Computed values

Task: estimate the r²SCAN result for Pd$_{6}$ZrSr in P4/mmm.
Answer: product of resistivity and electron mean free path along the least favourable axis 23.2 ×10⁻¹⁶ Ω m²

Q: What does r²SCAN give for ordered Hf$_{0.5}$Ti$_{0.5}$Ni in R$\bar{3}$m?
A: The product of resistivity and electron mean free path along the least favourable axis is 23.3 ×10⁻¹⁶ Ω m².

Task: estimate the r²SCAN result for W$_{5}$V$_{4}$Nb in P4/mmm.
Answer: product of resistivity and electron mean free path along the least favourable axis 10.2 ×10⁻¹⁶ Ω m²

Q: What does r²SCAN give for InPd$_{9}$Mn$_{2}$ in P4/mmm?
A: The product of resistivity and electron mean free path along the least favourable axis is 18.1 ×10⁻¹⁶ Ω m² and the degree of spin polarization of the current is 6 %.

Task: estimate the r²SCAN result for Sc3NiPt2 in P-3m1.
Answer: product of resistivity and electron mean free path along the least favourable axis 10.2 ×10⁻¹⁶ Ω m²

Q: What does r²SCAN give for Ga$_{5}$Pd$_{4}$Y$_{2}$ in Fmmm?
A: The product of resistivity and electron mean free path along the least favourable axis is 24.9 ×10⁻¹⁶ Ω m².

Task: estimate the r²SCAN result for ScHf5 in P-62m.
Answer: product of resistivity and electron mean free path along the least favourable axis 19.5 ×10⁻¹⁶ Ω m²

Task: estimate the r²SCAN result for ordered Zr$_{2.5}$Ti$_{0.5}$Au in P$\bar{4}$m2.
Answer: product of resistivity and electron mean free path along the least favourable axis 19.8 ×10⁻¹⁶ Ω m²

Task: estimate the r²SCAN result for SnRuMn$_{2}$ in I$\bar{4}$m2.
Answer: product of resistivity and electron mean free path along the least favourable axis 23.2 ×10⁻¹⁶ Ω m² and degree of spin polarization of the current 82 %

Task: estimate the r²SCAN result for Zr$_{3}$N$_{2}$ in R$\bar{3}$c.
Answer: product of resistivity and electron mean free path along the least favourable axis 26.4 ×10⁻¹⁶ Ω m²

Q: What does r²SCAN give for InBa$_{5}$Ge$_{2}$ in I4/mcm?
A: The product of resistivity and electron mean free path along the least favourable axis is 128 ×10⁻¹⁶ Ω m² and the degree of spin polarization of the current is -8 %.

Task: estimate the r²SCAN result for ruthenium (Ru) in Fmm2.
Answer: product of resistivity and electron mean free path along the least favourable axis 10.3 ×10⁻¹⁶ Ω m²